Computed values

compound, system, theory, remark, segregation energy from substitutional solution in the IrAl bulk (negative when the solute is bound) [eV]
Σ3 (111)[11̄0] symmetric tilt CSL boundary in CsCl-type IrAl with Al substituted by Cu, "segregation site: most compressed Al, boundary area per solute atom = 0.62 nm²", r2SCAN, not checked against measurements, 0.94
S substituting for Al at the metastable form of the coincidence interface of IrAl(110) with O-terminated α-quartz SiO2(0001), "solute at the most compressed of the Al sites, 1.27 nm² of interface per solute, matching 10:6 surface unit cells, rotated 0°, SiO₂ at 1.4% and -0.6% strain", r2SCAN, "not checked against measurements; an idealized interface, with no sites tried inside the SiO2; the partner has distorted; the clean interface may be only metastable; the host has moments that may be an artifact; the solute relaxes over 1 Å off that site", -1.08